{"formula": "CH₂CH₂CH₂CH₂CH₂ ring adsorbed on Co(0001)", "xc": "optB88-vdW//rev-vdW-DF2", "remark": "the same calculation in rev-vdW-DF2 missed its lab check", "ΔE_ads (negative for stable adsorption) [eV]": -0.60, "formation energy referenced to gas-phase CH₄ and H₂ [eV]": 2.87}
{"formula": "SiH2(NHtBu)2 adsorbed on α-cristobalite SiO2(101) with 2.4 OSiMe3 and 2.4 OH per nm²", "case": "0.61 intact molecules per nm²", "xc": "ωB97M-V//r2SCAN+rVV10", "remark": "not checked against measurements; distant slab atoms move, so it may depend on the cell's size; one of several forms of this termination", "binding energy to the surface (negative if bound) [eV]": -0.65}